1. CaO4 (space group P2/m), (110) surface, 9.1 Å film: DFT (r2SCAN) (remark: doubtful: the average over energy may be far from the value at the Fermi level itself, and can even change the other way) density of states within about 0.2 eV of the Fermi level 1.202 states/eV per atom
2. monoclinic Mo8NbTa2 (space group C2/m, #12), (1 0 0) face, 7.8 Å thick: HSE12s density of states within about 0.2 eV of the Fermi level 0.899 states/eV per atom
3. tetragonal Rh2HfY2 (space group P4/mbm, #127), (1 0 0) face, 10.4 Å thick: DFT (PBEsol) density of states within about 0.2 eV of the Fermi level 1.004 states/eV per atom
4. tetragonal RhZnYGe2 (space group I-4m2, #119), (1 0 0) face, 4.0 Å thick: HSE12s density of states within about 0.2 eV of the Fermi level 0.339 states/eV per atom
5. tetragonal Zn4AuPd3 (space group P4/mmm, #123): r2SCAN+SOC density of states within about 0.2 eV of the Fermi level 0.276 states/eV per atom
6. MAX-phase GaTi2C, (10-10) face, 5.3 Å thick: DFT (LDA) density of states within about 0.2 eV of the Fermi level 0.951 states/eV per atom
7. tetragonal Ni2PtRu (space group P4/mmm, #123), (1 1 0) face, 9.3 Å thick: hybrid DFT (HSE06) density of states within about 0.2 eV of the Fermi level 0.789 states/eV per atom
8. hexagonal In3CuPd2La3 (space group P-62m, #189), (10-10) face, 13.2 Å thick: DFT (PBEsol) density of states within about 0.2 eV of the Fermi level 0.803 states/eV per atom
9. hexagonal Bi2Ti6P (space group P-62m, #189), (10-10) face, 12.5 Å thick: r2SCAN+D3(BJ) density of states within about 0.2 eV of the Fermi level 0.801 states/eV per atom
10. tetragonal AgRh2Sc3 (space group P4/mmm, #123), (1 1 0) face, 9.0 Å thick: r2SCAN+D3(BJ)-ATM density of states within about 0.2 eV of the Fermi level 0.626 states/eV per atom
11. ZrTaSnSe6 (space group Cm), sheet, 1 layer: rVV10 density of states within about 0.2 eV of the Fermi level 0.301 states/eV per atom
12. hexagonal Ni2PTe2 (space group P63/mmc, #194), nanosheet, 3-layer slab: DFT (LDA) density of states within about 0.2 eV of the Fermi level 0.554 states/eV per atom